First-principles data

## freestanding (110)-oriented monoclinic HfO2 (P21/c) thin film with a thickness of 8 cation layers, after adsorption of 3 H2O per 38 Å² on each of the two surfaces
r2SCAN+rVV10 results
remark: this method missed its lab check
γ_surf (mean of both faces, relative to the crystal and free H2O at 0 K): -0.28 J/m²
average adsorption energy E_ads per H2O molecule, referenced to the clean slab (negative if favourable): -1.717 eV

## a free-standing (001) film of 4 cation layers cut from α-PbO2-type (Pbcn) TiO2, indexed on a 4.5 × 5.5 × 4.9 Å cell, bare
r2SCAN+rVV10 results
remark: not checked against measurements
γ_surf (mean of both faces): 1.51 J/m²
absolute difference in E_vac between the top and bottom surfaces: 0.00 eV

## freestanding (001)-oriented ZrO2 thin film 6 cation layers thick, cut from the ferroelectric orthorhombic Pca2_1 phase, polar axis along c, under +1.5% biaxial strain, 1 OH⁻ adsorbed on the positive surface and 1 H⁺ on the negative surface per 27 Å² cell
PBEsol on r2SCAN+rVV10 geometries results
remark: not checked against measurements
γ_surf (mean of both faces, relative to the equally strained crystal and free H2O at 0 K): 1.14 J/m²
energy relative to the bulk monoclinic (P21/c) phase without strain and free H2O at 0 K: 403.3 meV per cation
excess energy of the equally strained parent bulk over the zero-strain bulk monoclinic polymorph (P21/c): 78.6 meV per cation

## ruthenium(20-23) [P6_3/mmc, no. 194], unreconstructed stepped surface, (10-11) terraces with closely spaced top two planes, PBEsol minimum-energy edge termination with 7-fold coordinated Ru as its least coordinated atom
LDA on rescaled PBEsol geometries results
remark: not checked against measurements
γ_surf: 3.69 J/m²

## freestanding (010)-oriented Hf0.5Zr0.5O2 thin film 6 cation layers thick, cut from the ferroelectric orthorhombic Pca2_1 phase, spontaneous polarization along c, Hf and Zr on alternating atomic planes, substitutional NH on O sites at 1 per 27 Å² of each surface
one-shot HSE06 on r2SCAN+rVV10 orbitals and geometries results
remark: not checked against measurements
γ_surf (mean of both faces, relative to the crystal and free NH3 and H2O at 0 K): 2.50 J/m²
total energy referenced to the monoclinic (P21/c) bulk crystal and isolated NH3 and H2O at T = 0 K: 755.8 meV per cation
ΔE_bulk of the parent phase relative to the m-phase (P21/c): 66.1 meV per cation
surface functionalization energy per O replaced by NH (from the bare film, reactant NH3, byproduct H2O, negative if downhill): 1.099 eV

## niobium disilicide(10-11) [P6_422, no. 181], outer planes as cut: NbSi/Nb/NbSi/Si at depths of 0.0/0.6/1.2/1.7 Å
optB88-vdW//rev-vdW-DF2 results
remark: not checked against measurements
γ_surf (at mid-range chemical potentials): 2.55 J/m²

## TaSi2 [P6422], (10-12) surface, outer planes as cut: TaSi/Ta/TaSi/Si at depths of 0.0/0.5/0.9/1.3 Å
rev-vdW-DF2 results
remark: not checked against measurements
γ_surf (at mid-range chemical potentials): 3.07 J/m²
γ_surf (Si-poor limit): 2.99 J/m²
γ_surf (Si-rich limit): 3.16 J/m²

## unsupported MgO(210) film (NaCl structure, Fm-3m, 11 cation layers), clean slab
PBEsol on r2SCAN+rVV10 geometries results
remark: not checked against measurements
γ_surf (mean of both faces): 1.75 J/m²
energy relative to the bulk rock salt (Fm-3m) phase: 389.2 meV per cation
absolute difference in E_vac between the top and bottom surfaces: 0.00 eV

## rhodium silicide(201) [Pnma, no. 62], outer planes as cut: RhSi/Rh/Si/Si at depths of 0.0/0.3/0.6/1.0 Å, axes: 5.6 × 3.1 × 6.4 Å
r2SCAN+rVV10//rev-vdW-DF2 results
remark: not checked against measurements
γ_surf: 2.73 J/m²

## tantalum(750) [Im-3m, no. 229], vicinal to (110), no surface reconstruction
LDA on rescaled PBEsol geometries results
remark: not checked against measurements
γ_surf: 2.79 J/m²
lab value: Ta (Im-3m): mean surface energy 2.5 J/m² (solid-vapor, at the melting point)

## free-standing wurtzite (P6_3mc) ZnO(0001) slab with 4 cation layers, 2×2 cell, with 1 × (O²⁻ added on the positive face and O²⁻ taken off on the negative face) per 36 Å² cell
LDA on r2SCAN+rVV10 geometries results
remark: not checked against measurements
γ_surf (mean of both faces): 1.64 J/m²
energy difference ΔE relative to the bulk P63mc wurtzite polymorph: 463.2 meV per cation
E_vac(P+ face) − E_vac(P− face): -0.14 eV

## ruthenium aluminide [Pm-3m, no. 221], (2 -1 1) face, unreconstructed, vicinal to Al-ended (100), third lowest-energy edge termination in PBEsol at midway chemical potentials, whose least coordinated atom is Ru with 8 neighbours, with 1 fewer Al atom per period than the crystal and its terraces would have
RPBE on rescaled PBEsol geometries results
remark: not checked against measurements
γ_surf (chemical potentials midway between the pure elements' limits): 2.36 J/m²

## zirconium disilicide(010) [Cmcm, no. 63], outer planes as cut: Si/Si/Zr/Si2 at depths of 0.0/1.6/2.3/4.5 Å, axes: 3.7 × 14.8 × 3.7 Å
rev-vdW-DF2 results
remark: not checked against measurements
γ_surf (at mid-range chemical potentials): 2.05 J/m²
γ_surf (Si-poor limit): 2.12 J/m²
γ_surf (Si-rich limit): 1.99 J/m²

## TiN [Fm-3m], (331) surface, unreconstructed, vicinal to N-ended (111), second lowest-energy edge termination in PBEsol at midway chemical potentials, whose least coordinated atom is N with 2 neighbours, with 0.33 more N atoms per period than the crystal and its terraces would have
LDA on rescaled PBEsol geometries results
remark: not checked against measurements; may include a rearrangement that the flat terrace's cell can't make
γ_surf (chemical potentials midway between the pure elements' limits): 5.88 J/m²

## vanadium disilicide(10-13) [P6_222, no. 180], outer planes as cut: Si/V2/Si/Si2 at depths of 0.0/0.3/0.7/1.0 Å
rev-vdW-DF2 results
remark: not checked against measurements
γ_surf (at mid-range chemical potentials): 2.87 J/m²
γ_surf (Si-poor limit): 2.83 J/m²
γ_surf (Si-rich limit): 2.91 J/m²

## a free-standing (001) film of 6 cation layers cut from θ (C2/m) Al2O3, indexed on a 11.8 × 2.9 × 5.6 Å cell, 2×1 cell, with 1 H2O taken up on each face per 34 Å² cell
PBEsol on r2SCAN+rVV10 geometries results
remark: the same calculation in r2SCAN+rVV10 missed its lab check
γ_surf (mean of both faces, relative to the crystal and free H2O at 0 K): 0.69 J/m²
average adsorption energy E_ads per H2O molecule, referenced to the clean slab (negative if favourable): -3.541 eV